DFT results

Y2ScRh3Ni6 (space group C2/m) by optB86b-vdW (remark: doubtful: it includes the strain energy of another functional's geometry) => energy of mixing from ScRhNi2 and YRhNi2 in the P4/mmm structure 6.173 meV/atom